crystal; symmetry; theory; CBM effective mass [m₀]
InAlSe₂; C2/c; TASK; 0.27